DFT results

HSE06 run on 4H-SiC, complex of a silicon vacancy and substitutional oxygen on the carbon site, 4H polytype, charge 0, spin 1, on the hexagonal site of C and the quasi-cubic site of Si, about Cs symmetry, nucleus: O with 3 Si at 1.83 Å, part of the defect, 3.49 Å from the atom with the most spin finished: principal ¹⁷O hyperfine value (smallest in size) = 1.09 MHz, principal ¹⁷O hyperfine value (middle in size) = 1.13 MHz, principal ¹⁷O hyperfine value (largest in size) = 1.54 MHz, core-polarization part of the isotropic ¹⁷O hyperfine coupling = 0.06 MHz
HSE06 run on O vacancy decorated with 2 H atoms near the amorphous HfO2/amorphous InGaZn4O7 interface, 1.8 Å deep in a-HfO2, measured from interface 1 (remark: one site in one model; the defect moves or rebonds away from this site; a lower structure may be missing; the passivant doesn't stay bonded at the defect; not checked against measurements) finished: passivation reaction energy (negative if exothermic) exchanging atoms with H2 molecules (Fermi level at mid-gap of amorphous InGaZn4O7) = -3.06 eV
r2SCAN ΔSCF run on low-density a-InGaZnO4 model with ρ = 5.24 g·cm⁻³, Ga atom (with a share of the trapped electrons; neighbours O at 1.88, 1.89 and 1.90 Å; nearest metal Ga at 2.57 Å; 1.6 Å from the defect) at an O vacancy (charge 0; the missing O was bonded to 2 Ga and 2 Zn; nearest metals Ga at 1.5 Å, Ga at 1.6 Å, Zn at 2.5 Å, Zn at 3.3 Å and Zn at 3.6 Å) (remark: not checked against measurements; a learned potential made the glass) finished: core-level Ga 2p binding-energy shift (relative to its element's mean in the defect-free film) = -0.34 eV
HSE06 on r2SCAN+rVV10 geometries run on polar orthorhombic HfO2 (space group 29) with cation-site In at 6.25% and compensating O vacancies on 1.56% of the O sublattice, 0 GPa, one Hf30In2O63 quasirandom supercell, spatially uniform +P to −P switching, tetragonal pathway finished: calculated band gap (at the transition state) = 5.17 eV
r2SCAN run on Si, substitutional beryllium impurity, charge -1, C3v but nearly Td symmetry finished: mean distance from Be to 3 Si neighbours (for the defect's Be, 64-site cell) = 2.213 Å, net spin moment = 1 μB
r2SCAN+rVV10 run on Hf0.5Zr0.5O2 (polar orthorhombic, No. 29) doped with In and Ta on 6.25% and 6.25% of the cation sites respectively, fully relaxed, one Hf14Zr14In2Ta2O64 special quasirandom structure (SQS), single-domain, x_1 along the long axis and x_3 along P, with P referenced to fluorite finished: clamped-ion piezoelectric constant e33 = 0.63 C/m², internal-strain part of the piezoelectric constant e33 = -2.18 C/m², clamped-ion elastic constant C33 = 437 GPa
DD-PBE0 run on O at an interstitial site in amorphous In-Zn oxide (In:Zn = 2:1 at. ratio), site hosting a peroxo group at defect charge 0, one O having In neighbors at 2.07 and 2.37 Å, its partner Zn at 2.02 Å and In at 2.26 and 2.28 Å (remark: a learned potential made the glass; not checked against measurements, and a related check on crystals missed; a single hole may be bound too weakly; one site in one model; includes a lasting rearrangement of the glass) finished: transition level below conduction band (0/-1) = 0.67 eV, transition level below conduction band (-1/-2) = 1.52 eV, transition level above valence band (0/-1) = 1.85 eV, transition level above valence band (-1/-2) = 1.00 eV
ωB97M-V/SMD//B3LYP-D4 run on intermediate in the aqueous cleavage of the Si-C bond of Si(CH2SiH3)F2-CH2SiH3 (a cluster model of SiC or SiCO) by HF2⁻, 3 further explicit waters, etchant at 1 mol/L, associative path; at this point: adduct finished: Si-C Wiberg bond order (bond to the leaving group) = 0.78, intrinsic atomic orbital charge on the central Si = 1.78 e, intrinsic atomic orbital charge on the leaving C = -1.10 e